Calculated properties

formula & space group & case & functional & remark & result \\
\hline
GaMe3 adsorbed on GaN(0001), with three Cl for every four top Ga atoms & - & coverage 0.95 per nm², reacted: split into GaC2H6Cl (with Cl from the surface, unbound) and CH3 (on Ga), 1 Ga-C bond opened & ωB97M-V//r2SCAN+rVV10 & not checked against measurements; the slab has an unscreened polarization field; other products may be lower & energy change on reactive adsorption of the gas-phase molecule (negative if exothermic) -0.91 eV \\
amorphous ternary oxide containing indium and zinc in a mole ratio of 2 to 1 & - & O atom (bonded to 3 In and 1 Zn; 2.87 Å from the defect) at an O vacancy (charge 0; the missing O was bonded to 4 In; nearest metals In at 2.0 Å, In at 2.0 Å, In at 2.5 Å, In at 2.6 Å and In at 3.3 Å) & r²SCAN & not checked against measurements; a learned potential made the glass; it may ionize in a larger cell; includes a lasting rearrangement of the glass; with the core hole its sign may differ & initial-state O 1s core-level binding energy shift relative to the O average in the defect-free film 0.16 eV; initial-state contribution to the O 1s binding energy shift, referenced to the same atom with no defect present 0.31 eV \\
amorphous Si3N4 with surface concentrations [F] = 4.3 nm⁻² and [NH] = 4.3 nm⁻² & - & etch step (*N)3SiF + HF(g) + HF(g) → (*N)2SiF2 + *NH + HF(g) (HF breaking the Si-N back bond, with a second HF as the proton's relay), cleavage of the 1.80 Å bond of the Si initially coordinated by F at 1.58 Å and N at 1.73, 1.77 and 1.80 Å, cell area 1.16 nm² & transition-state theory on HSE06-D3(BJ)//r2SCAN+rVV10 & r2SCAN+rVV10 missed its lab check on barriers; a lower path may exist; its edge-sharing tetrahedra may be unusually reactive; one patch of a glass that a learned potential made; one site of one small amorphous model; the surface is metastable, as it has a lower form & decadic logarithm of the barrier-crossing rate constant in s⁻¹ from the adsorbed state at 25 °C -14.4; decadic logarithm of the barrier-crossing rate constant in s⁻¹ from the adsorbed state at 250 °C -3.4; decadic logarithm of the barrier-crossing rate constant in s⁻¹ from the adsorbed state at 600 °C 2.4 \\
amorphous SiO2 with 4.1 OH per nm² & - & band of the Si-O stretch of OH bonded to Hf and Si (one mode per cell) at the reacting site after the step O-H* + O-Hf(OH)3* → (O)2Hf(OH)2* + H2O (earlier: HfCl4 binds at O-H and loses Cl as HCl, then H2O replaces the grafted group's Cl with OH, releasing HCl (three times)), 1.5 nm² cell & PBEsol & one small patch, and a learned potential made the glass; the product may have lower forms & mean length of the bonds involved in the stretch 1.674 Å \\
tantalum hemicarbide (Ta2C) & P-3m1, no. 164 & Os impurity, Δμ_i ≤ 0 and vacancy E_f ≥ 0 as the only bounds on the rich limits, no limits from other compounds & r²SCAN & this method missed its lab check & activation energy for Ta-vacancy-mediated diffusion at equilibrium under Ta-rich conditions, referenced to the most stable site 8.40 eV; equilibrium activation energy Q for diffusion via Ta vacancies in the C-rich limit, measured from its lowest-energy site 7.30 eV \\
zirconium disilicide (ZrSi2) & Cmcm, no. 63 & antimony diffusing by the vacancy mechanism, Si-site substitution with a V_Si partner, c < a < b setting & optB86b-vdW on r2SCAN geometries & not checked against measurements & solute–vacancy binding energy (positive = attractive) 0.24 eV \\
B1 magnesium oxide & - & C_O center, spin-polarized, total moment 2 μB at charge state 0 and 1 μB at charge state -1 & HISS & the carrier changes its orbital on the way; from an extrapolated curve; such barriers missed their lab check, and real ones can be far lower & classical electron capture barrier at charge 0 from the configuration coordinate diagram 0.81 eV; ΔE_b for hole capture, q = -1 (classical, from potential energy curves along the configuration coordinate) 2.09 eV \\
hexagonal La2O3 & P-3m1 & Co on La's site & r²SCAN & - & net atomic charge of Co from Bader analysis, defect charge state -3 0.27 e \\
gaseous BHBr2 & - & name: dibromoborane & binary-encounter-Bethe (BEB) theory on Hartree-Fock orbitals with an ωB97M-V threshold & this method missed its lab check & maximum of the total ionization cross section σ_ion(E) for electron collisions 9.78 Å² \\
monoclinic hafnium oxide & P21/c, no. 14 & Sr_Hf–V_O pair, charge -1, spin 1/2, on the O site with 3 Hf at a mean 2.08 Å, about C1 symmetry, nucleus: Sr with 6 O at 2.27 to 2.54 Å, part of the defect, 3.74 Å from the atom with the most spin & DD-PBE0 on HSE06 geometries & the isotropic part lacks core polarization & strontium-87 Fermi-contact hyperfine coupling -61.7 MHz; ⁸⁷Sr anisotropic hyperfine coupling b (A∥ = a + 2b) -6.82 MHz \\
α-alumina & - & C_Al–Y_Al pair, charge +2, spin 1/2, about C1 symmetry, nucleus: Al with 6 O at 1.81 to 2.01 Å, 2.01 Å from the atom with the most spin & PBEsol on HSE06 geometries & the isotropic part lacks core polarization & ²⁷Al isotropic hyperfine coupling constant -11.4 MHz; ²⁷Al anisotropic hyperfine constant b (A∥ = a + 2b) 0.48 MHz \\
rhombohedral lanthanum aluminate & R-3c, no. 167 & C_La center & r²SCAN & - & distance between C and its nearest neighbor O in the +1 charge state 1.28 Å; off-center displacement of C (charge state +1) 1.58 Å; distance between C and its nearest neighbor O in the -1 charge state 1.38 Å; off-center displacement of C (charge state -1) 1.09 Å; distance between C and its nearest neighbor O in the -2 charge state 1.51 Å; off-center displacement of C (charge state -2) 1.13 Å \\
gas-phase reaction WF5I + HI → WF4I2 + HF & - & - & PBE0-D3(BJ)//ωB97X-D3(BJ) & the same calculation in ωB97M-V missed its lab check on activation energies; part of the path wasn't followed, so the barrier may be higher & activation enthalpy ΔH‡ at 298 K for the singlet pathway from isolated reactants 96.4 kJ/mol \\
single Ir dopant replacing a host atom 4.5 Å under the Ti(0001) surface & - & - & rev-vdW-DF2 & magnetic, but relaxed without spin & height of the iridium atom over the uppermost atoms of the pristine surface -4.55 Å; Ir offset from the lattice site 0.03 Å; d_min(Ir–Ti) 2.74 Å; Ir Bader charge -2.53 e; max. host atom displacement 0.33 Å \\
gas-phase Cu(acac)2 + O -> Cu(CH3C(O)CHC(CH2)O)(acac) + OH & - & acac: acetylacetonate & PW6B95-D3(BJ)//ωB97X-D3(BJ) & the same calculation in ωB97M-V missed its lab check on transition metals' reaction enthalpies & enthalpy change of the reaction at 298 K -37.9 kJ/mol \\
InGaZnO4 (amorphous, low density, 5.24 g/cm³) & - & In atom (bonded to 6 O; 3.35 Å from the defect) at an O vacancy holding one H (charge -1; as H on metal; the missing O was bonded to 2 In and 1 Zn; nearest metals In at 1.5 Å, In at 1.8 Å, Zn at 2.1 Å, Ga at 3.3 Å and Zn at 3.5 Å) & LAK on r2SCAN geometries & such values missed their lab check, which had only other elements; a learned potential made the glass; it may ionize in a larger cell; metals trap two of the electrons, and in HSE06 such forms are almost never as stable as charge +1 & quadrupole coupling constant C_Q of ¹¹⁵In -114 MHz \\
bare Rh(111) surface & - & ordered monolayer of the thiol C12H10S (R-SH → RS* + ½ H2, R = biphenyl-4-yl), surface density 4.6 molecules per nm², 2 in each cell & r2SCAN+rVV10 on rev-vdW-DF2 geometries & this kind of calculation missed its lab check; such changes were mostly too negative & Φ_coated − Φ_uncoated -2.23 eV \\
luzonite-type Ga3AlAs4 & - & Pd_Al center, ordered phase of the alloy & HSE06 & unreliable, as a larger cell changes the relaxation energy greatly & lattice relaxation energy for electron capture by the 0 charge state 0.17 eV; avg. phonon energy (e⁻ capture at q = 0) 20 meV \\
an O vacancy with 2 N in place of 2 O beside it near the interface of amorphous SiO2 on amorphous InGaZnO4 (model 2) & - & 2.3 Å into the amorphous InGaZnO4 from interface 1 & r²SCAN & one site in one model; shallow levels aren't counted; involves a charge at which two N have bonded as N2 or its anion; the defect moves or rebonds away from this site; its depth differs with its charge & stable charge state at the VBM of amorphous InGaZnO4 6 e; stable charge q with the Fermi energy at the amorphous InGaZnO4 conduction-band edge 5 e \\
gaseous Ni(Me-amd)2 & - & name: bis(N,N'-dimethylacetamidinato)nickel & binary-encounter-Bethe (BEB) theory on Hartree-Fock orbitals with an ωB97M-V threshold & not checked against measurements; its ionization threshold is unsure & maximum of the total ionization cross section σ_ion(E) for electron collisions 30.2 Å²; E(σ_max) for electron-impact ionization 83 eV \\
an extra Ru atom in amorphous TeO2 & - & charge 0, mean over cells & r²SCAN & a learned potential made the glass & Ru Bader charge, initial configuration of migration 1.02 e; net spin moment at the start of migration 0.0 μB; minimum Ru–neighbour separation at the beginning of the migration path 2.04 Å; strain energy of the amorphous host at the initial state of the hop 5.22 eV \\
baddeleyite (zirconia) & - & Fe_Zr center, charge -2, spin 2, about C1 symmetry, nucleus: Zr with 7 O at 1.96 to 2.34 Å, 3.87 Å from the atom with the most spin & DD-PBE0 on HSE06 geometries & - & local spin population from Voronoi analysis 0.005 electrons \\
NH2 on the mixed aluminum/ruthenium-terminated RuAl (110) surface & - & - & r2SCAN+rVV10//rev-vdW-DF2 & the same calculation in rev-vdW-DF2 missed its lab check; the slab's lower magnetic state isn't used & formation energy referenced to gas-phase NH3 and H2 -0.73 eV \\
NiSi2 (fluorite, C1), Σ11 (113)[1-10] symmetric tilt GB, Ta on Si site & - & solute concentration at the boundary of 1 atom/0.72 nm² & PBEsol & not checked against measurements & segregation energy from its most stable form, off the lattice sites beside an empty Si site, in bulk NiSi2 (negative if bound) (most stable site) -1.53 eV \\